{"compound": "gaseous Sb(NHMe)3", "system": "name: tris(methylamido)antimony", "method": "ωB97X-D3(BJ)", "shortest Sb-N distance (center to ligand) [Å]": 2.011, "longest Sb-N distance (center to ligand) [Å]": 2.023, "smallest N-Sb-N angle [degrees]": 88, "largest N-Sb-N angle [degrees]": 105}